{"compound": "substrate-free HfO₂ film with a thickness of 5 cation layers, cut parallel to the (111) plane of the polar Pca21 crystal", "system": "polar axis c, with 1 × (O replaced by 2 Cl) on each face per 45 Å² cell", "method": "r²SCAN+rVV10", "remark": "not checked against measurements", "average metal–oxygen bond distance for O bonded to 3 cations at the positively poled surface [Å]": 2.12, "average Bader charge on O atoms bonded to 3 cations at the positively polarized surface [e]": -1.32, "average metal–oxygen bond distance for O bonded to 4 cations at the positively poled surface [Å]": 2.18, "average Bader charge on O atoms bonded to 4 cations at the positively polarized surface [e]": -1.36}
{"compound": "a free-standing (111) film of 5 cation layers cut from polar orthorhombic (Pca21) ZrO2", "system": "polar axis c, with 4 × (O replaced by 2 F) on each face per 46 Å² cell", "method": "r²SCAN+rVV10", "remark": "not checked against measurements", "average metal–oxygen bond distance for O bonded to 3 cations at the positively poled surface [Å]": 2.13, "average Bader charge on O atoms bonded to 3 cations at the positively polarized surface [e]": -1.30, "average metal–oxygen bond distance for O bonded to 4 cations at the positively poled surface [Å]": 2.20, "average Bader charge on O atoms bonded to 4 cations at the positively polarized surface [e]": -1.34}
{"compound": "free-standing (1̄11) slab of monoclinic (P21/c) Hf₀.₅Zr₀.₅O₂ with 5 cation layers", "system": "Hf and Zr in alternate planes, with 4 × (O added as a peroxide) on each face per 44 Å² cell", "method": "r²SCAN+rVV10", "remark": "not checked against measurements", "average bond length of 3-fold coordinated O at the surface with the lower vacuum level [Å]": 2.07, "mean Bader partial charge of O with cation coordination number 3 at the lower-vacuum-level termination [e]": -1.29, "average bond length of 4-fold coordinated O at the surface with the lower vacuum level [Å]": 2.21, "mean Bader partial charge of O with cation coordination number 4 at the lower-vacuum-level termination [e]": -1.34, "mean bond length of peroxide O bound to 1 cation (at the face with the lower vacuum level) [Å]": 2.01, "mean Bader charge of peroxide O bound to 1 cation (at the face with the lower vacuum level) [e]": -0.51}
{"compound": "unsupported (100) thin film of I41/amd anatase TiO₂ with a thickness of 8 metal-atom layers", "system": "2×1 cell, with 4 × (O replaced by NH) on each face per 72 Å² cell", "method": "r²SCAN+rVV10", "remark": "not checked against measurements", "avg. bond length of surface O (CN = 3) [Å]": 1.99, "average Bader charge of 3-fold coordinated surface O [e]": -1.25}